Within rev-vdW-DF2, the band of the W-F stretch of F bonded to W (mixed with the bend of OH bonded to two Zn; the lower in wavenumber of 2 such; 2 modes per cell) at the reacting site after the step O-H* + WF6 → O-WF5* + HF on a-InGaZnO$_{4}$ terminated by OH at an areal density of 6.9 nm⁻² (1.2 nm² surface cell) (remark: not checked against measurements; one small patch, and a learned potential made the glass; the product may have lower forms) is found to have a surface-normal component of the infrared intensity per cell of 35 km/mol.